Q: What does PET-MAD corrected by r2SCAN, by classical dynamics give for SiTa [Immm] (temperature: 1600)?
A: The mean linear thermal expansion coefficient from 300 to 1600 K by molecular dynamics with a DFT-corrected potential is 6.4 10⁻⁶/K.